{"compound": "LaAg2Si2", "space_group": "I4/mmm", "system": "(101) surface, ending in half a plane of La over Ag", "method": "DFT-r2SCAN", "E_surf [J/m^2]": 1.3}
{"compound": "diamond cubic Si", "space_group": "Fd-3m, No. 227", "system": "Sn–F complex (Sn_{Si}–F_{i})", "method": "DFT-r2SCAN", "metastable ε(0/+) − Ev [eV]": 0.71, "metastable ε(-/0) − Ev [eV]": 0.19}
{"compound": "A15 AuZr3", "space_group": "Pm-3n, No. 223", "system": "(110) surface, outermost layer Zr, subsurface Zr and Zr", "method": "DFT-r2SCAN", "work function Φ [eV]": 3.3}
{"compound": "4H-SnS2", "system": "Sn-site Al (Al_{Sn})", "method": "r2SCAN+rVV10 with HSE06 band edges", "luminescence band width at 300 K for capture of an electron by the defect with charge 0 [eV]": 0.45}